Compound; Space group; Case; Theory; Remark; EA [eV]
SnZnSeTe; P6_3mc, #186; nanosheet, number of layers: 1; r2SCAN-L; doubtful; 4.6
(11-20) CeTi2O6 surface; P-31m, #162; 10.1 Å thick film; HSE; -; 4.4
ScVO3; Pnma; (001) surface, 10.0 Å film; HSE; -; 2.6
CdAs2 (cadmium diarsenide); Pna2_1, #33; (110) surface plane, 9.9 Å thick film; PBEsol+D3(BJ); -; 3.7
Ca3Al2O6; I4/mmm; (101) surface, 3.6 Å film; vdW-DF3-opt1; -; 2.6
(110) NaTl2AlF6 surface; Fm-3m, #225; 8.8 Å thick film; r²SCAN; -; 2.6
(100) MgSnO2 surface; Ama2, #40; 14.5 Å thick film; HSE; -; 2.1
SrZnBiH; P3m1; (11-20) surface, 11.2 Å film; HSE; -; 2.8